DFT results

Q: What does r2SCAN+rVV10 give for AlCl3 adsorbed on bare W(110) (1.13 nm² cell)?
A: The shortest distance from the molecule's Al to the surface's W is 2.70 Å, the shortest distance from the molecule's Cl to the surface's W is 2.57 Å, the relative lengthening of the molecule's most elongated Al-Cl bond upon adsorption is 10 % and the net Bader charge on the adsorbed molecule is -0.32 e.